First-principles data

- Ag2 Cs1 P1 (space group I41/amd, #141): ωB97X calculated minimum direct energy gap 5.453 eV
- Bi1 In1 (space group P4/nmm, #129), +3% biaxial strain in the (100) plane: PBEsol+D3(BJ) DOS near E_F (about ±0.2 eV) 0.279 states/eV per atom
- Cu1 K1 P1 Rb1 (space group P21/m, #11): r2SCAN (remark: doubtful) m_h* (harmonic average over directions) 2.297 m_0
- Br3 F3 Ti2 (space group Amm2, #38): HSE06+D3(BJ) calculated band gap E_g 1.35 eV